DFT results

| Formula | Method | Remark | Hirshfeld charge on the Zr in the product [e] | Hirshfeld charge on the Si in the product [e] |
|---|---|---|---|---|
| gas-phase reaction between ZrCl₄ and SiCl₂ yielding the insertion product Zr(SiCl₃)Cl₃ | ωB97X-D3(BJ) | the bond is only partly broken in the product | 0.50 | 0.20 |
| gas-phase reaction between ZrCl₄ and SiH₂ yielding the insertion product Zr(SiH₂Cl)Cl₃ | ωB97X-D3(BJ) | the bond is only partly broken in the product | 0.49 | 0.19 |